Simulation summary

formula & symmetry & system & theory & remark & result \\
\hline
diamond cubic silicon & - & ($\mathrm{O_{i}}$–$\mathrm{N_{i}}$) defect complex, q = -1 & r²SCAN & such values missed their lab check; one k-point can split like atoms by about 0.3 eV; the frozen core may make Si's shifts 10 to 20% too large & initial-state ΔBE(Si 2p) vs. defect-free crystal (single atom at r = 1.0 Å from defect center) 0.41 eV; initial-state ΔBE(Si 2p) vs. defect-free crystal (single atom at r = 2.1 Å from defect center) -0.41 eV; initial-state ΔE$_{B}$(Si 2p) w.r.t. perfect crystal (avg. of 2 atoms at r = 3.0 Å from defect center, lower-valued of 2 site types at this r) -0.45 eV; Si 2p BE shift vs. defect-free bulk in the initial-state approximation (single atom 3.0 Å from the defect centre, higher-valued of 2 environments at this distance) 0.34 eV; initial-state ΔBE(Si 2p) vs. defect-free crystal (single atom at r = 3.1 Å from defect center) -0.02 eV; Si 2p core-electron binding energy shift ΔCEBE referenced to defect-free bulk (initial-state model, mean of 2 atoms at a distance of 3.2 Å from the defect centre) -0.56 eV \\
beta-Si3N4 & P63/m & Si on N's site next to interstitial O, charge -3, on the N site with 3 Si at 1.73 to 1.74 Å & r²SCAN & such values missed their lab check; the frozen core may make Si's shifts 10 to 20% too large & initial-state ΔBE(Si 2p) vs. defect-free crystal (single atom at r = 3.8 Å from defect center) -1.35 eV \\
low quartz (silica) & - & ($\mathrm{V_{Si}}$–$\mathrm{F_{O}}$) defect complex, q = +1 & r²SCAN & such values missed their lab check; an unsure alignment; the frozen core may make Si's shifts 10 to 20% too large & initial-state ΔBE(Si 2p) vs. defect-free crystal (single atom at r = 3.0 Å from defect center) 1.73 eV; initial-state ΔBE(Si 2p) vs. defect-free crystal (single atom at r = 3.4 Å from defect center) 0.60 eV; initial-state ΔBE(Si 2p) vs. defect-free crystal (single atom at r = 3.7 Å from defect center) 0.58 eV; initial-state ΔBE(Si 2p) vs. defect-free crystal (single atom at r = 4.4 Å from defect center) 0.60 eV; initial-state ΔBE(Si 2p) vs. defect-free crystal (single atom at r = 5.8 Å from defect center) 1.64 eV; initial-state ΔBE(Si 2p) vs. defect-free crystal (single atom at r = 5.9 Å from defect center) 1.59 eV \\
4H-silicon carbide & - & $\mathrm{As_{Si}}$ defect, 4H host, defect of charge +1 at the Si site having 4 C atoms between 1.88 and 1.89 Å away & r²SCAN & such values missed their lab check; the frozen core may make Si's shifts 10 to 20% too large & Si 2p core-electron binding energy shift ΔCEBE referenced to defect-free bulk (initial-state model, mean of 11 atoms at a distance of 3.1 Å from the defect centre) 0.44 eV \\